According to DFT-PBEsol, a (10-10) surface slab of MnNbAs2 (film thickness ~9 Å) has a work function of 4.83 eV.